Task: estimate the DD-PBE0 on HSE06 geometries result for a complex of a sulfur-on-oxygen substitution and a calcium-on-hafnium substitution in monoclinic HfO<sub>2</sub> [P2<sub>1</sub>/c] (charge -1, spin 1/2, on the O site with 3 Hf at a mean 2.08 Å, about C1 symmetry, nucleus: O with 3 Hf at 2.05 to 2.25 Å and 1 S at 2.35 Å, 2.35 Å from the atom with the most spin) (remark: this charge is never the stable one).
Answer: a<sub>iso</sub>(¹⁷O) -54.3 MHz, A<sub>dip</sub>(¹⁷O) (A∥ = A<sub>iso</sub> + 2A_dip) -44.9 MHz, eQV_zz/h at the ¹⁷O nucleus -2.86 MHz and site spin magnetisation (Voronoi-cell integration) 0.267 electrons

Task: estimate the DD-PBE0 on HSE06 geometries result for vanadium (V, which isn't a vacancy) on Al's site in α-Al2O3 [R-3c] (charge -1, spin 3/2, about C3 symmetry, nucleus: O with 3 Al at 1.80 to 1.92 Å and 1 V at 2.03 Å, 2.03 Å from the atom with the most spin, mean of 3 alike).
Answer: a<sub>iso</sub>(¹⁷O) 1.80 MHz, A<sub>dip</sub>(¹⁷O) (A∥ = A<sub>iso</sub> + 2A_dip) 0.79 MHz, eQV_zz/h at the ¹⁷O nucleus 2.17 MHz and site spin magnetisation (Voronoi-cell integration) 0.054 electrons

Task: estimate the hybrid DFT (HSE06) result for a nickel-on-zirconium substitution in m-ZrO<sub>2</sub> (charge +1, spin 1/2, about C1 symmetry, nucleus: O with 1 Ni at 1.85 Å and 2 Zr at 2.10 to 2.17 Å, 2.56 Å from the atom with the most spin) (remark: a lower, rearranged state exists).
Answer: a<sub>iso</sub>(¹⁷O) -8.31 MHz, A<sub>dip</sub>(¹⁷O) (A∥ = A<sub>iso</sub> + 2A_dip) -7.30 MHz, eQV_zz/h at the ¹⁷O nucleus -8.00 MHz, electric field gradient asymmetry parameter 0.12, site spin magnetisation (Voronoi-cell integration) 0.037 electrons and s contribution to the site's PAW-sphere spin magnetisation 0.001 electrons

Q: What does DD-PBE0 on HSE06 geometries give for Al on Si's site next to S on O's site in α-quartz SiO2 [P3221] (charge +2, spin 1/2, about C1 symmetry, nucleus: O with 2 Si at 1.62 to 1.63 Å, 2.85 Å from the atom with the most spin)?
A: The a<sub>iso</sub>(¹⁷O) is -13.5 MHz, the A<sub>dip</sub>(¹⁷O) (A∥ = A<sub>iso</sub> + 2A_dip) is -3.87 MHz, the eQV_zz/h at the ¹⁷O nucleus is -5.35 MHz and the site spin magnetisation (Voronoi-cell integration) is 0.026 electrons.